Simulation summary

- PbGe (P3m1), (11-20) surface, 7.8 Å film: PBEsol workfunction 4.1 eV
- niobium dioxide, sheet, +1% in-plane biaxial strain: PBE workfunction 7.0 eV
- L10 AuCu (P4/mmm), (110) surface, 12.1 Å film: PBEsol workfunction 5.0 eV
- Al4Ti (No. 12), (001) surface plane, d_slab = 10.2 Å: PBE workfunction 3.8 eV
- NiAs-type palladium monotelluride, (11-20) surface plane, d_slab = 10.5 Å: LDA workfunction 5.0 eV
- WMo3 (Immm), (010) surface, 6.7 Å film: PBE workfunction 4.4 eV
- cubic zirconium nitride, (001) surface plane, d_slab = 11.4 Å: PBE workfunction 2.4 eV; vs expt.: ZrN (Fm-3m): work function = 3.9 eV
- IrCoCdSi (P4mm), (110) surface, 8.0 Å film: r2SCAN (remark: doubtful) workfunction 4.7 eV
- CeFeSi, (100) film, about 8 Å thick, orientation given in the ordered crystal's axes, with tin in place of the outermost silicon: PBEsol workfunction 3.4 eV
- PdSn4 (No. 68), (001) surface plane, d_slab = 6.4 Å: r2SCAN workfunction 4.2 eV
- CoFe2Ni (No. 47), (110) surface plane, d_slab = 4.0 Å: r2SCAN workfunction 4.9 eV
- Si4TaTi (No. 38), (010) surface plane, d_slab = 7.1 Å: PBE workfunction 4.7 eV